Simulation summary

With the study of a defect in HSE06 (with r²SCAN's lattice and size correction), we obtain for N on S's site in InS (space group Pnnm) a defect's donor level by HSE06, below the conduction-band bottom of 1.83 eV, a defect's acceptor level by HSE06, above the valence-band top of 0.79 eV and a defect's deepest level by HSE06, from the nearer band edge of 0.79 eV.
Calculations on ZrSi2-type hafnium disilicide with DFT (PBEsol) yield a density of 8.19 g/cm³, an energy above competing phases of -63 meV/atom and a states at Fermi level of 0.21 per eV per atom. Experiment gives it a density of 7.98 g/cm³ (theoretical (fully dense)).